{"compound": "GaI4Na3", "space_group": "I4/mmm", "system": "Si(Ga) defect, on 1 of 4 sublattice sites", "method": "DFT-PBEsol", "theoretical ε(lowest unoccupied) − ε(highest occupied) [eV]": 0.000}
{"compound": "STe3Zn4", "space_group": "P3m1", "system": "Ga(Zn) defect (site 4 of 4), on 1 of 16 sublattice sites", "method": "DFT (LDA)", "theoretical ε(lowest unoccupied) − ε(highest occupied) [eV]": 0.000}
{"compound": "CuLiO4Sr2", "space_group": "P4/mmm", "system": "Mg(Li) defect, on 1 of 4 sublattice sites", "method": "DFT-HSE06", "theoretical ε(lowest unoccupied) − ε(highest occupied) [eV]": 0.000}
{"compound": "β-Sr2SiO4", "space_group": "P21/c", "system": "Rh substituting for Sr (17-fold site), 1 in 8", "method": "DFT-PBEsol", "theoretical ε(lowest unoccupied) − ε(highest occupied) [eV]": 0.297}
{"compound": "Cd3Hg2Se6Zn", "space_group": "Pm", "system": "I(Se) defect (site 5 of 6), on 1 of 12 sublattice sites", "method": "DFT-PBEsol", "theoretical ε(lowest unoccupied) − ε(highest occupied) [eV]": 0.000}
{"compound": "Ge6SeSn2Te7", "space_group": "P1", "system": "neutral Sn(i) defect, 32-atom supercell", "method": "DFT (LDA)", "theoretical ε(lowest unoccupied) − ε(highest occupied) [eV]": 0.000}
{"compound": "Cd2HgZnTe4", "space_group": "R3m", "system": "Bi substituting for Te (next to 1 Cd and 3 Hg), 1 in 16", "method": "DFT-r2SCAN", "remark": "doubtful: the moment doesn't fit the electron count, so bands are partly filled on this k-mesh", "theoretical ε(lowest unoccupied) − ε(highest occupied) [eV]": 0.000}
{"compound": "HfS2Se8Sn4", "space_group": "P3m1", "system": "Fe(Sn) defect (site 2 of 4), on 1 of 12 sublattice sites", "method": "r²SCAN+rVV10", "remark": "doubtful: the run may have ended in a false, metastable or unconverged electronic or spin state", "theoretical ε(lowest unoccupied) − ε(highest occupied) [eV]": 0.000}
{"compound": "wurtzite GaAs", "space_group": "P63mc", "system": "Sb substituting for Ga, 1 in 18", "method": "DFT-HSE06", "theoretical ε(lowest unoccupied) − ε(highest occupied) [eV]": 0.072, "highest spin magnetic moment among all atomic sites [μ_B]": 0.000}
{"compound": "rock-salt SnSe", "space_group": "Fm-3m", "system": "Ir substituting for Sn, 1 in 16", "method": "DFT-HSE06", "remark": "doubtful: a hybrid seldom loses a moment, so this one has probably kept a false state from its start", "theoretical ε(lowest unoccupied) − ε(highest occupied) [eV]": 0.000, "net μ_spin per cell [μ_B]": 0.000, "highest spin magnetic moment among all atomic sites [μ_B]": 0.000}
{"compound": "Pb2S3SeSn2", "space_group": "P4mm", "system": "neutral Se(S) defect (site 1 of 3), 32-atom supercell", "method": "DFT-HSE06", "theoretical ε(lowest unoccupied) − ε(highest occupied) [eV]": 0.328}
{"compound": "CaIrO3-type magnesium metagermanate", "system": "Au(Ge) defect, on 1 of 6 sublattice sites", "method": "r²SCAN+rVV10", "theoretical ε(lowest unoccupied) − ε(highest occupied) [eV]": 0.096}
{"compound": "InGa2AsSb2", "space_group": "P3m1", "system": "Ge substituting for Ga (site 2 of 4), 1 in 12", "method": "DFT-HSE06", "theoretical ε(lowest unoccupied) − ε(highest occupied) [eV]": 0.000}
{"compound": "germanium telluride", "space_group": "P4/m", "system": "Ga(Ge) defect (5-fold site), on 1 of 16 sublattice sites", "method": "DFT-HSE06", "theoretical ε(lowest unoccupied) − ε(highest occupied) [eV]": 0.000}
{"compound": "Al3GaInSb5", "space_group": "Cm", "system": "Sn(Sb) defect (next to 3 Al and 1 In), doped with 20% tin", "method": "DFT-PBEsol", "theoretical ε(lowest unoccupied) − ε(highest occupied) [eV]": 0.000}
{"compound": "Sb4Sn3", "space_group": "P-43m", "method": "TPSS", "theoretical ε(lowest unoccupied) − ε(highest occupied) [eV]": 0.063}
{"compound": "copper metasilicate", "space_group": "Pmma", "system": "Ge(Cu) defect, on 1 of 6 sublattice sites", "method": "HSE06+D3(BJ)", "remark": "not the ground state", "theoretical ε(lowest unoccupied) − ε(highest occupied) [eV]": 3.225, "net μ_spin per cell [μ_B]": 5, "highest spin magnetic moment among all atomic sites [μ_B]": 0.785}
{"compound": "TaN", "space_group": "I41md", "system": "neutral Ta vacancy, 36-atom cell", "method": "vdW-DF-cx", "theoretical ε(lowest unoccupied) − ε(highest occupied) [eV]": 0.000}
{"compound": "indium monosulfide", "space_group": "Pnnm", "system": "Pb(In) defect, on 1 of 16 sublattice sites", "method": "DFT-PBEsol", "theoretical ε(lowest unoccupied) − ε(highest occupied) [eV]": 0.000, "theoretical largest Eg near the Fermi energy [eV]": 0.432, "lab value": "undoped InS (β, orthorhombic, Pnnm): band gap = 2.07 eV (indirect)"}
{"compound": "SnSb2Te4", "space_group": "R-3m", "system": "Se substituting for Sn, 1 in 4", "method": "DFT-HSE06", "theoretical ε(lowest unoccupied) − ε(highest occupied) [eV]": 0.000}
{"compound": "rock-salt indium nitride", "system": "Pt(In) defect, on 1 of 16 sublattice sites", "method": "MS0", "remark": "doubtful: a missing or small moment may come from starting with too little spin, or none", "theoretical ε(lowest unoccupied) − ε(highest occupied) [eV]": 0.000}
{"compound": "silver carbonate", "space_group": "P21/m", "system": "Pt(Ag) defect, on 1 of 12 sublattice sites", "method": "DFT-HSE06", "theoretical ε(lowest unoccupied) − ε(highest occupied) [eV]": 1.175, "net μ_spin per cell [μ_B]": 1, "highest spin magnetic moment among all atomic sites [μ_B]": 0.485}
{"compound": "Mo3S4Se2Te2W", "space_group": "P3m1", "system": "neutral Se(S) defect (site 1 of 4), 36-atom supercell", "method": "r²SCAN+D3(BJ)", "theoretical ε(lowest unoccupied) − ε(highest occupied) [eV]": 0.000}
{"compound": "Cl3TlZn", "space_group": "Cc", "system": "Te(Cl) defect (site 2 of 3), on 1 of 18 sublattice sites", "method": "RS-DDH", "theoretical ε(lowest unoccupied) − ε(highest occupied) [eV]": 2.973, "net μ_spin per cell [μ_B]": 1, "highest spin magnetic moment among all atomic sites [μ_B]": 0.469}
{"compound": "CdHgSTe", "space_group": "R3m", "system": "As(S) defect, on 1 of 7 sublattice sites", "method": "PBEsol+D3(BJ)", "theoretical ε(lowest unoccupied) − ε(highest occupied) [eV]": 0.000}
{"compound": "RbTe", "space_group": "Pbam", "system": "Sr(Rb) defect, on 1 of 16 sublattice sites", "method": "DFT-r2SCAN", "remark": "doubtful: a missing or small moment may come from starting with too little spin, or none", "theoretical ε(lowest unoccupied) − ε(highest occupied) [eV]": 0.000}
{"compound": "Sb4STe5", "space_group": "Pm", "system": "Bi substituting for Te (site 5 of 5), 20% Bi", "method": "rVV10", "theoretical ε(lowest unoccupied) − ε(highest occupied) [eV]": 0.000}
{"compound": "HfSSe3Sn", "space_group": "P1", "system": "Sb(Se) defect (site 2 of 3), on 1 of 18 sublattice sites", "method": "optB88-vdW", "theoretical ε(lowest unoccupied) − ε(highest occupied) [eV]": 0.000}
{"compound": "barium molybdate", "space_group": "C2/c", "system": "Ca(Mo) defect, on 1 of 4 sublattice sites", "method": "B3LYP", "theoretical ε(lowest unoccupied) − ε(highest occupied) [eV]": 2.919, "net μ_spin per cell [μ_B]": 4, "highest spin magnetic moment among all atomic sites [μ_B]": 0.740}
{"compound": "S", "space_group": "P32", "system": "Li substituting for S (site 2 of 2), 1 in 27", "method": "ωB97X", "theoretical ε(lowest unoccupied) − ε(highest occupied) [eV]": 4.837, "net μ_spin per cell [μ_B]": 1, "highest spin magnetic moment among all atomic sites [μ_B]": 0.373}
{"compound": "Al3AsGa4Sb6", "space_group": "P1", "system": "neutral Va(Ga) defect (site 4 of 4), 42-atom supercell", "method": "HSE12s", "remark": "doubtful: a hybrid seldom loses a moment, so this one has probably kept a false state from its start", "theoretical ε(lowest unoccupied) − ε(highest occupied) [eV]": 0.000, "net μ_spin per cell [μ_B]": 0.000, "highest spin magnetic moment among all atomic sites [μ_B]": 0.006}
{"compound": "GeSi8C", "space_group": "Cm", "method": "DFT-PBEsol", "theoretical ε(lowest unoccupied) − ε(highest occupied) [eV]": 0.000}